First-principles data

Be zeolitic imidazolate framework (position 2: Cl, positions 4 and 5: N) / PBE-D4 / stiffness under uniform strain 16.6 GPa / real part of the refractive index 1.362 / ε(0) 2.08
SiO2 zeolite TON with 4 bridging CF2 groups / r2SCAN-D4 / stiffness under uniform strain 30.2 GPa
InSc[Rh(CN)6]2 framework / PBE-D3 / stiffness under uniform strain 51.7 GPa / Eb(H2O) 28.2 kJ/mol / maximum cavity diameter 4.28 Å
AlY[Ir(CN)6]2 framework / PBE-D3 / stiffness under uniform strain 26.9 GPa / Eb(H2O) 51.3 kJ/mol / calculated density 2.46 g cm⁻³